First-principles data

The (100) surface plane of orthorhombic barium cobaltite (BaCoO3) (space group No. 63) (11.4 Å slab) was studied in HSEsol, where its calculated Eg equals 1.84 eV.

Within r²SCAN, Pb substituting for Sn in Ca5Sn2Sb (space group Fmmm) (1 in 8) is found to have a mean density of states in a window of roughly ±0.4 eV centred on EF of 0.287 states/eV per atom.

A Sr atom occupying a Ba lattice site (Sr_Ba) in hexagonal BaPdGa (space group No. 194) (doped with 12.5% strontium) was studied in r²SCAN, where its unit cell dimension a equals 4.403 Å, its lattice parameter c equals 9.621 Å, its ⟨dNN⟩ (dopant site, 12-fold coordination) equals 3.465 Å and its relative variation of the volume per atom equals -1.361 %.

Within PBEsol, a Hg atom occupying a Zn lattice site (Hg_Zn) (6-fold site) in hexagonal TaZn2 (space group No. 194) (1 out of 24) is found to have a substitutional energy of 0.92 eV.

Within HSE06, monoclinic Pt2Ni8Ga (space group No. 12) is found to have a calculated Eg of 0.00 eV.

the tetragonal TiNb2Ga2 (100) surface (space group No. 127) (13.6 Å slab) was studied in r2SCAN+SOC (remark: doubtful: it includes the strain energy of another functional's geometry), where its γ_surf equals 2.64 J/m^2.

A neutral C interstitial defect (C_i) in tetragonal TaMo7 (space group No. 123) (periodic cell with 32 atoms) was studied in HSE06, where its mean density of states in a window of roughly ±0.4 eV centred on EF equals 0.433 states/eV per atom.

Within vdW-DF3-opt1, the tetragonal NiCu2Zn3 (101) surface (space group No. 123) (10.4 Å slab) (remark: doubtful: it includes the strain energy of another functional's geometry) is found to have a γ_surf of 1.68 J/m^2.

Within PET-OMat-S (machine-learned potential), tetragonal MnAg8 (space group No. 139) is found to have an elastic stiffness constant C44 of 37.53 GPa, a maximum zone-centre vibrational frequency of the computational cell of 152.8 cm-1, a VRH Poisson's ratio of 0.374, an isotropic aggregate VP of 3.451 km s⁻¹, a shear sound speed (polycrystalline) of 1.550 km s⁻¹ and a ΘD (elastic) of 200.2 K.

The (001) surface plane of orthorhombic nickel monoboride (NiB) (space group No. 63) (10.4 Å slab) was studied in PBEsol, where its γ_surf equals 2.82 J/m^2.

Within PBEsol, a Re atom occupying a Co lattice site (Re_Co) in L12 TiCo3 (doped with 16.7% rhenium) is found to have a ⟨dNN⟩ (dopant site, 12-fold coordination) of 2.546 Å and a relative variation of the volume per atom of 4.906 %.

Ru4RhPt3 (space group P4mm) was studied in HSE06, where its calculated Eg equals 0.00 eV.